DFT results

With r2SCAN+rVV10, we obtain for BaAg2GeSe2S2 [C2] a cell volume per atom of 24.8 A^3/atom.